Calculated properties

[TASK] near-interface Al_Si in the SiO2/Si(001) system, distance from interface 1 into the Si: 3.6 Å (remark: one site in one model; shallow levels aren't counted): single stable charge state over the full range of EF in the Si gap = -1 e